First-principles data

We ran r2SCAN on BaZn2F7 in Cmmm and found that its magnetization is 0.089 T and its spin polarisation at the Fermi level is -100 %.